Calculations on BiInSe2 (R3m) with r²SCAN + SOC yield a valence spin splitting of 200 meV, a valence spin splitting coefficient α of 1.1 eV Å, a conduction spin splitting of 410 meV and a conduction spin splitting coefficient α of 2.6 eV Å. Calculations on Na3SnSi3O9F (C2/m) with r²SCAN + SOC yield a valence spin splitting of 0.00 meV, a valence spin splitting coefficient α of 0.00 eV Å, a conduction spin splitting of 0.00 meV and a conduction spin splitting coefficient α of 0.00 eV Å. Calculations on orthorhombic CaHfO3 (calcium hafnium oxide) (Cmcm, #63) with r²SCAN + SOC yield a valence spin splitting of 0.00 meV, a valence spin splitting coefficient α of 0.00 eV Å, a conduction spin splitting of 0.00 meV and a conduction spin splitting coefficient α of 0.00 eV Å. With r²SCAN + SOC, we obtain for monoclinic Y2SnF8 (C2/m, #12) a valence spin splitting of 0.00 meV, a valence spin splitting coefficient α of 0.00 eV Å, a conduction spin splitting of 0.00 meV and a conduction spin splitting coefficient α of 0.00 eV Å. Calculations on orthorhombic In3PTe3 (Pmn2_1, #31) with r²SCAN + SOC yield a valence spin splitting of 19 meV, a valence spin splitting coefficient α of 0.86 eV Å, a conduction spin splitting of 15 meV and a conduction spin splitting coefficient α of 0.99 eV Å. With r²SCAN + SOC, we obtain for sulfoapatite Ba10(PO4)6S a valence spin splitting of 0.00 meV, a valence spin splitting coefficient α of 0.00 eV Å, a conduction spin splitting of 0.00 meV and a conduction spin splitting coefficient α of 0.00 eV Å. With r²SCAN + SOC, we obtain for KSnO2 (P-1) a valence spin splitting of 0.00 meV, a valence spin splitting coefficient α of 0.00 eV Å, a conduction spin splitting of 0.00 meV and a conduction spin splitting coefficient α of 0.00 eV Å. Calculations on monoclinic KTlGeSe3 (C2/m, #12) with r²SCAN + SOC yield a valence spin splitting of 0.00 meV, a valence spin splitting coefficient α of 0.00 eV Å, a conduction spin splitting of 0.00 meV and a conduction spin splitting coefficient α of 0.00 eV Å. With r²SCAN + SOC, we obtain for monoclinic K3TlCe2S6 (C2/m, #12) a valence spin splitting of 0.00 meV, a valence spin splitting coefficient α of 0.00 eV Å, a conduction spin splitting of 0.00 meV and a conduction spin splitting coefficient α of 0.00 eV Å. With r²SCAN + SOC, we obtain for rhombohedral ScAlCO (R-3m, #166) a valence spin splitting of 0.00 meV, a valence spin splitting coefficient α of 0.00 eV Å, a conduction spin splitting of 0.00 meV and a conduction spin splitting coefficient α of 0.00 eV Å. With r²SCAN + SOC, we obtain for rhombohedral Ca3GeCl8 (R-3m, #166) a valence spin splitting of 0.00 meV, a valence spin splitting coefficient α of 0.00 eV Å, a conduction spin splitting of 0.00 meV and a conduction spin splitting coefficient α of 0.00 eV Å. With r²SCAN + SOC, we obtain for monoclinic TlTeS3 (C2/m, #12) a valence spin splitting of 0.00 meV, a valence spin splitting coefficient α of 0.00 eV Å, a conduction spin splitting of 0.00 meV and a conduction spin splitting coefficient α of 0.00 eV Å. Calculations on orthorhombic K3Ga2(PO4)3 (Pna2_1, #33) with r²SCAN + SOC yield a valence spin splitting of 0.00 meV and a conduction spin splitting of 0.00 meV. With r²SCAN + SOC, we obtain for orthorhombic RbMgRhF6 (Imma, #74) a valence spin splitting of 0.00 meV, a valence spin splitting coefficient α of 0.00 eV Å, a conduction spin splitting of 0.00 meV and a conduction spin splitting coefficient α of 0.00 eV Å. Calculations on trigonal Cs2CeF6 (P-3m1, #164) with r²SCAN + SOC yield a valence spin splitting of 0.00 meV, a valence spin splitting coefficient α of 0.00 eV Å, a conduction spin splitting of 0.00 meV and a conduction spin splitting coefficient α of 0.00 eV Å. With r²SCAN + SOC, we obtain for monoclinic NHS2O4F2 (P2_1, #4) a valence spin splitting of 0.00 meV and a conduction spin splitting of 0.00 meV. Calculations on orthorhombic Ag2PbZrF8 (Pmmm, #47) with r²SCAN + SOC yield a valence spin splitting of 0.00 meV, a valence spin splitting coefficient α of 0.00 eV Å, a conduction spin splitting of 0.00 meV and a conduction spin splitting coefficient α of 0.00 eV Å. Calculations on orthorhombic Li2IBr·2H2O (Pmm2, #25) with r²SCAN + SOC yield a valence spin splitting of 0.00 meV and a conduction spin splitting of 0.00 meV. Calculations on orthorhombic K2NaGaSb2 (Ibam, #72) with r²SCAN + SOC yield a valence spin splitting of 0.00 meV, a valence spin splitting coefficient α of 0.00 eV Å, a conduction spin splitting of 0.00 meV and a conduction spin splitting coefficient α of 0.00 eV Å. Calculations on rhombohedral CsK2TlBr6 (R3, #146) with r²SCAN + SOC yield a valence spin splitting of 26 meV, a valence spin splitting coefficient α of 0.16 eV Å and a conduction spin splitting of 0.00 meV. With r²SCAN + SOC, we obtain for monoclinic CsNbOBr4 (C2, #5) a valence spin splitting of 60 meV, a valence spin splitting coefficient α of 0.53 eV Å and a conduction spin splitting of 17 meV. Calculations on tetragonal Li6NI3 (I4/m, #87) with r²SCAN + SOC yield a valence spin splitting of 0.00 meV, a valence spin splitting coefficient α of 0.00 eV Å, a conduction spin splitting of 0.00 meV and a conduction spin splitting coefficient α of 0.00 eV Å. Calculations on orthorhombic CsNa2CuBr4 (Cmcm, #63) with r²SCAN + SOC yield a valence spin splitting of 0.00 meV, a valence spin splitting coefficient α of 0.00 eV Å, a conduction spin splitting of 0.00 meV and a conduction spin splitting coefficient α of 0.00 eV Å. With r²SCAN + SOC, we obtain for monoclinic C14H9BrN2 (P2_1, #4) a valence spin splitting of 11 meV and a conduction spin splitting of 0.00 meV.